DFT results

r2SCAN+rVV10 predicts that SiMe3(NMe2) adsorbed on bare rutile GeO2(110) (coverage 0.93 per nm², intact) (remark: at best metastable, as a reacted form is lower in r2SCAN+rVV10) has a net Bader charge of the adsorbate of 0.27 e and an adsorption-induced vacuum level shift of -1.73 eV.

r2SCAN meta-GGA predicts that an In atom (bonded to 6 O; 2.98 Å from the defect) at interstitial H (charge -1; as H on metal; nearest metals Ga at 1.6 Å, In at 2.3 Å, In at 3.0 Å, Ga at 3.4 Å and In at 3.5 Å) in amorphous In-Ga oxide (In:Ga = 3:1) (remark: such values missed their lab check, which had only other elements; a learned potential made the glass; usually not the lowest form at this charge; includes a lasting rearrangement of the glass) has an indium-115 quadrupolar coupling C_Q of -194 MHz and a ηQ of 0.38.

LAK on r2SCAN geometries gives a Zn atom (bonded to 5 O at 1.99 to 2.27 Å) in amorphous In-Zn-O with In:Zn = 2:1 (defect-free, quenched sample 4) (remark: such values missed their lab check; a learned potential made the glass) an electric quadrupole interaction constant C_Q(⁶⁷Zn) of 14.7 MHz.

r2SCAN+rVV10 predicts that the reaction Si-CH3 + CH3OH → Si-OCH3 + CH4 of one molecule with one Si-CH3 bond in porous low-k organosilicate glass (SiCOH) with two methyl groups per three Si atoms (simulated as Si27C18O45H54) (at one 1.84 Å bond picked as typical, with the attacked Si bonded to 3 O and 1 C, and the leaving C to 3 H and 1 Si at angles of 109°, 111° and 112° to the bond, in the product) (remark: the glass is a bond-switching model) has a QTAIM charge of the attacked Si center of 3.26 e and a QTAIM charge of the molecule's O atom of -1.39 e.

ωB97M-V//ωB97X-D3(BJ) gives gaseous Nb(iPr)F3 (name: trifluoro(isopropyl)niobium) (remark: not checked against measurements; a ground state's spin is unsure) an adiabatic electron affinity (anion optimises to a rearranged structure) of 1.03 eV.

optB88-vdW//rev-vdW-DF2 predicts that SiH4* → SiH3* + H* on Ni/Si-terminated NiSi(111) with 0.6 iPr-dad per nm² (1.54 nm² cell, iPr-dad: 1,4-diisopropyl-1,4-diazabutadiene) (remark: not checked against measurements) has a reaction energy with each species adsorbed separately of -1.22 eV.

r2SCAN ΔSCF on r2SCAN+rVV10 geometries predicts that a surface O atom (bonded to 2 Al, and to Al of the adsorbate; 0.1 Å below the adsorbate-free surface's top heavy atom; one of 2 alike) beside the adsorbed product of the step O-H* + O-AlMe(OiPr)* → (O)2Al(OiPr)* + CH4 (earlier: AlMe2(OiPr) monomer binds at O-H and loses Me as CH4) on hydroxylated α-Al2O3(0001) slab carrying 15.3 bridging OH groups per square nanometer of surface (coverage 0.73 per nm²) (remark: its lab check passed, but had no case like this; the product may have lower forms) has an O 1s binding energy (referenced to the vacuum level of the adsorbate-free surface, calibrated to one measured line) of 534.00 eV, an O 1s relative binding energy (substrate line set to zero) of -0.24 eV, an initial-state component of the O 1s binding energy shift with respect to the substrate line of -0.71 eV and an O 1s core-level shift from the substrate line (final-state part only) of 0.47 eV.

r2SCAN ΔSCF on HSE06 geometries predicts that a Si atom (bonded to 3 O at 1.62 to 1.68 Å and 1 Si at 2.48 Å; 1.3 Å from the defect's centre; 3.9 Å into the amorphous SiO2 from the interface) at an O vacancy (charge 0; 5.1 Å into the amorphous SiO2 from the interface) in a stack of Si3N4 capped with SiO2 (remark: atoms' shifts narrowly missed their lab check; one small model of the interface; the frozen core made Si's shifts 12% too large in test molecules) has a Si 2p core-level shift relative to the same atom in the defect-free structure of -0.64 eV.

harmonic transition-state theory on r2SCAN+rVV10//rev-vdW-DF2 predicts that the reaction Ru(dmbd)(CO)3* → Ru(CO)3* + dmbd* on Al-terminated RuAl(100) precovered with 16.1 H per nm² (1.61 nm² cell, dmbd: 2,3-dimethylbutadiene) (remark: the same calculation in rev-vdW-DF2 missed its lab check on clean surfaces' barriers; DFT didn't follow the whole path; may be too fast, as any rise to the separated fragments isn't counted) has a base-10 logarithm of the forward reaction rate constant in s⁻¹ at 200 °C of 8.9, a base-10 logarithm of the forward reaction rate constant in s⁻¹ at 300 °C of 9.6, a base-10 logarithm of the forward reaction rate constant in s⁻¹ at 400 °C of 10.0 and a log10(reaction probability per collision from the gas) at 300 °C, site blocking by the layer ignored of 0.0.

RPBE gives substitutional Hf (Hf(Co)) in face-centered cubic cobalt (remark: this method missed its lab check) a relaxation volume ΔV_rel of 9.4 Å^3, a slope of the defect formation energy versus biaxial strain in the (111) plane (tensile positive) of -161 meV/% and a ∂E_form/∂ε for [100] uniaxial loading with free lateral relaxation, tensile strain positive of -30 meV/%.

PBEsol on HSE06 geometries gives the Mg-Li pair (Mg(Ga)–Li(Ga)) in wurtzite gallium nitride (charge -1, spin 1, about Cs symmetry, nucleus: N with 2 Ga at 1.92 Å, 1 Mg at 2.04 Å and 1 Li at 2.19 Å, with the most spin) an isotropic part of the nitrogen-14 hyperfine tensor of 7.99 MHz, a ¹⁴N anisotropic hyperfine constant b (A∥ = a + 2b) of 12.2 MHz, an e²Qq/h (¹⁴N) of 2.87 MHz and a N↑ − N↓ in the atom's Voronoi cell of 0.607 electrons.

r2SCAN meta-GGA gives an O atom (bonded to 3 Ga; 3.96 Å from the defect) at an O vacancy (charge +2; the missing O was bonded to 3 Ga; nearest metals Ga at 1.6 Å, Ga at 2.1 Å, Ga at 2.2 Å, Ga at 3.1 Å and Ga at 3.3 Å) in Ga2O3 in the amorphous state (remark: such values missed their lab check; a learned potential made the glass; includes a lasting rearrangement of the glass) a ¹⁷O NMR quadrupolar coupling parameter C_Q of -5.50 MHz and a ηQ of 0.81.

HSE06-D3(BJ)//r2SCAN+rVV10 with a ωB97M-V cluster correction predicts that the etch step (*Ge)Ge(OH)3 + H2O(g) → *GeH + Ge(OH)4(g) (H2O breaking the last Ge-Ge back bond; once the site has reacted with 2 H2O) on (111) surface of germanium with every outermost atom terminated by a single hydrogen atom (1.25 nm² cell) (remark: r2SCAN+rVV10 missed its lab check on barriers) has an activation energy from the adsorbed state of 1.72 eV and a ΔETS vs. isolated reactants of 1.27 eV.

HSE06 hybrid DFT predicts that Mo in an interstitial position (Mo(i)) in 4H-silicon carbide (4H polytype, charge +3, spin 3/2, about C3v symmetry, nucleus: Mo with 6 C at 2.11 to 2.32 Å and 6 Si at 2.27 to 2.56 Å, part of the defect and with the most spin) (remark: the ground state is unsure) has a N↑ − N↓ in the atom's Voronoi cell of 1.543 electrons, a Ns↑ − Ns↓ in the atom's PAW sphere of 0.007 electrons, a net p-electron spin within the atom's projector augmented-wave sphere of 0.001 electrons, an atomic d spin population ρd (PAW sphere) of 1.387 electrons and a f component of the site's PAW-sphere spin magnetisation of 0.003 electrons.

r2SCAN on HSE06 geometries predicts that the S-Mg pair (S(N)–Mg(Al)) in wurtzite aluminum nitride (charge +1, spin 1/2, about Cs symmetry, nucleus: Al with 4 N at 1.87 to 1.90 Å, 1.9 Å from the atom with the most spin, mean of 2 alike) (remark: the sign means little, as η is near 1) has a ²⁷Al quadrupolar coupling constant of 3.65 MHz.

r2SCAN meta-GGA gives GaSb:Te (F-43m, N_Te = 2.7×10²⁰ cm⁻³, 1.56% of Sb sites) (periodic array of neutral dopants, at the undoped r2SCAN+rVV10 lattice, no spin-orbit coupling) (remark: the same calculation in HSE06 missed its lab check; the sampled k-points may miss some valleys) an optical bandgap increase of the undoped host with as many excess electrons in a homogeneous neutralizing background of 0.454 eV, an electron optical effective mass (undoped host, same electron concentration, jellium background) of 0.152 m0 and a bare plasma energy of the jellium-doped host at the same electron density of 1.58 eV.